Computed values

formula & system & theory & remark & result \\
\hline
H/O/TiN(111) with a full O layer on the next-layer N sites and an H:O ratio of 1:3, H sitting on O & MoO2Cl2 adsorbed, lateral cell area: 0.93 nm² & r2SCAN+rVV10 & crowded by its periodic images; the adsorbed molecule is an ion & shortest O–H distance between the molecule and the surface (O in the molecule, H in the surface) 1.49 Å; shortest Cl–H distance between the molecule and the surface (Cl in the molecule, H in the surface) 2.03 Å; largest Mo-Cl bond stretch on adsorption 4 %; net charge of the adsorbed molecule by Bader charge analysis -0.54 e \\
ZB gallium arsenide & hydrogen–silicon complex (H$_\text{i}$–Si$_\text{As}$), charge 0, nearly C3v symmetry, local vibrational mode: the highest of 6, mainly a stretch of Si-H & HSE06 at r2SCAN's lattice & rough, as the stretch pulls hard on its neighbours & vibrational wavenumber in the harmonic approximation using a cell with 64 sites and a single k point 2179 cm-1 \\